Simulation summary

[r2SCAN molecular dynamics] Si in Fd-3m, recoiling Si atom, bonded to 4 Si, 144-atom cell at 0 K, kicked about 3° off [-3-1-1], 57° from pointing at a bonded neighbour, on a line that passes 0.2 Å from the Si atom 4.5 Å ahead, one trajectory after a recoil of 22.6 eV: potential energy relative to the perfect crystal at 36.27 fs = 11.19 eV, potential energy relative to the perfect crystal at 54.68 fs = 12.25 eV, potential energy relative to the perfect crystal at 81.8 fs = 17.78 eV
[r2SCAN molecular dynamics] ordered Si0.5Ge0.5 in F-43m, No. 216, lattice Si atom given an initial recoil energy, bonded to 4 Ge, 144-atom cell at 0 K, kicked about 3° off [110], 38° from pointing at a bonded neighbour, on a line that passes 0.2 Å from the Si atom 3.9 Å ahead, one trajectory after a recoil of 20.6 eV: potential energy relative to the perfect crystal at 3.81 fs = 1.30 eV, potential energy relative to the perfect crystal at 4.79 fs = 2.03 eV, potential energy relative to the perfect crystal at 7.86 fs = 4.91 eV, potential energy relative to the perfect crystal at 11.23 fs = 6.89 eV, potential energy relative to the perfect crystal at 17.22 fs = 5.29 eV, potential energy relative to the perfect crystal at 24.49 fs = 6.90 eV
[r2SCAN molecular dynamics] Al2O3 (aluminium oxide), lattice O atom given an initial recoil energy, corundum structure, bonded to 4 Al, 190-atom cell at 0 K, kicked along [1 -0.64 -0.36 -0.5], 54° from pointing at a bonded neighbour, on a line that passes 0.7 Å from the O atom 2.6 Å ahead, one trajectory after a recoil of 32.6 eV: potential energy relative to the perfect crystal at 27.57 fs = 21.79 eV, potential energy relative to the perfect crystal at 42.26 fs = 23.99 eV, potential energy relative to the perfect crystal at 63.42 fs = 25.47 eV, potential energy relative to the perfect crystal at 94.04 fs = 20.04 eV, potential energy relative to the perfect crystal at 139.54 fs = 20.70 eV, potential energy relative to the perfect crystal at 210.79 fs = 18.42 eV
[r2SCAN molecular dynamics] HfO2, recoiling O atom, monoclinic baddeleyite structure, axes a < b < c, β = 99°, bonded to 3 Hf, 192-atom cell at 0 K, kicked about 3° off the line of one of its bonds, away from that neighbour, 33° from pointing at a bonded neighbour, 112° from the c axis, on a line that passes 1.0 Å from the O atom 2.3 Å ahead, one trajectory after a recoil of 29.7 eV: potential energy relative to the perfect crystal at 28.08 fs = 12.77 eV, potential energy relative to the perfect crystal at 41.54 fs = 18.33 eV, potential energy relative to the perfect crystal at 63.54 fs = 19.88 eV, potential energy relative to the perfect crystal at 93.88 fs = 18.93 eV, potential energy relative to the perfect crystal at 139.16 fs = 17.87 eV, potential energy relative to the perfect crystal at 207.87 fs = 16.44 eV
[PBEsol on r2SCAN geometries] Si3N4 (trisilicon tetranitride), lattice Si atom given an initial recoil energy, β-Si3N4 structure, bonded to 4 N, 182-atom cell at 0 K, kicked along [-0.11 -0.13 0.24 1], 23° from pointing at a bonded neighbour, on a line that passes 0.7 Å from the N atom 1.6 Å ahead, one trajectory after a recoil of 56.3 eV (remark: not checked against measurements): trajectory's peak potential energy above that of the defect-free crystal = 39.69 eV
[PBEsol on r2SCAN geometries] MgO (magnesium monoxide) in Fm-3m, No. 225, lattice O atom given an initial recoil energy, bonded to 6 Mg, 184-atom cell at 0 K, kicked along [0.2 -0.44 1], 26° from pointing at a bonded neighbour, on a line that passes 0.8 Å from the Mg atom 4.6 Å ahead, one trajectory after a recoil of 42.8 eV (remark: not checked against measurements): trajectory's peak potential energy above that of the defect-free crystal = 30.00 eV
[PBEsol on r2SCAN geometries] Ge (germanium) in Fd-3m, No. 227, lattice Ge atom given an initial recoil energy, bonded to 4 Ge, 144-atom cell at 0 K, kicked along [-1 -0.52 -0.09], 43° from pointing at a bonded neighbour, on a line that passes 1.2 Å from the Ge atom 3.8 Å ahead, one trajectory after a recoil of 17.2 eV (remark: not checked against measurements): trajectory's peak potential energy above that of the defect-free crystal = 12.32 eV
[RPBE on r2SCAN geometries] Si2N2O (disilicon dinitride oxide), lattice O atom given an initial recoil energy, sinoite structure, axes c < b < a, bonded to 2 Si, 200-atom cell at 0 K, kicked along [-0.25 0.08 -1], 75° from pointing at a bonded neighbour, on a line that passes 0.5 Å from the Si atom 4.8 Å ahead, one trajectory after a recoil of 10.9 eV (remark: not checked against measurements): trajectory's peak potential energy above that of the defect-free crystal = 8.35 eV